Simulation summary

Calculations on a neutral Al-on-Sc antisite (Al(Sc)) (site 1 of 2) in monoclinic ordered Sc0.6Al0.4N (C2/m, monoclinic) (30-atom supercell, referenced to the pure elements) with DFT (PBEsol) yield a defect formation energy of 1.63 eV.
Calculations on a neutral Zn self-interstitial (Zn(i)) in tetragonal ordered ZnS0.5Se0.5 (P-4m2, tetragonal) (32-atom supercell, referenced to the pure elements) with r2SCAN meta-GGA yield a defect formation energy of 3.62 eV.
With PBE+D3, we obtain for the neutral O vacancy (V(O)) (6-fold site) in A-La2O3 (30-site supercell, μ_O at the O-rich limit) (remark: doubtful: it includes the strain energy of another functional's geometry) a defect formation energy of 6.45 eV.
Calculations on a neutral S-on-Sn antisite (S(Sn)) in kesterite-type Cu2ZnSnS4 (32-atom supercell, referenced to the pure elements) with PET-MAD-S 1.6 (machine-learned potential) yield a defect formation energy of 3.16 eV.
Calculations on a neutral Hg-on-Se antisite (Hg(Se)) in zinc-blende HgSe (32-site supercell, μ_Hg at the Hg-rich limit) with optB88-vdW yield a defect formation energy of 1.41 eV.
Calculations on the neutral N vacancy (V(N)) (site 1 of 2) in rhombohedral Li16Nb2N8O (R-3, rhombohedral) (27-atom supercell, referenced to the pure elements) with DFT (PBE) yield a defect formation energy of 4.24 eV.
With PBE+D3(BJ), we obtain for a neutral Te-on-Se antisite (Te(Se)) (site 2 of 3) in triclinic ordered Sb2Se1.5Te1.5 (P1, triclinic) (30-atom supercell, referenced to the pure elements) a defect formation energy of 0.18 eV.
Calculations on a neutral In-on-Ga antisite (In(Ga)) in rhombohedral ordered ScIn0.5Ga0.5O3 (R3, rhombohedral) (40-atom supercell, referenced to the pure elements) with MACE-MPA-0 (machine-learned potential) yield a defect formation energy of 0.82 eV.
Calculations on the neutral P vacancy (V(P)) (site 1 of 3) in tetragonal Li3AgBe4P4 (I4mm, tetragonal) (24-atom supercell, referenced to the pure elements) with RPBE (remark: doubtful: it includes the strain energy of another functional's geometry) yield a defect formation energy of 2.03 eV.
Calculations on the neutral Se vacancy (V(Se)) (site 6 of 6) in triclinic ordered Cd0.5Hg0.5Se (P1, triclinic) (24-atom supercell, referenced to the pure elements) with r²SCAN+D4 (remark: doubtful: it includes the strain energy of another functional's geometry) yield a defect formation energy of 2.01 eV.
Calculations on a neutral Bi-on-Ge antisite (Bi(Ge)) in a sheet of GeBi2Te4 (+1% equibiaxial in-plane strain on a 28-atom cell, with the pure elements as reservoirs) with vdW-DF-C09 (remark: doubtful: it includes the strain energy of another functional's geometry) yield a defect formation energy of 0.18 eV.
Calculations on a neutral Sn-on-Si antisite (Sn(Si)) (4-fold site) in rhombohedral ordered Sn0.5Ge1.5SiN4 (R3m, rhombohedral) (28-atom supercell, referenced to the pure elements) with PET-OMat-S (machine-learned potential) yield a defect formation energy of 2.18 eV.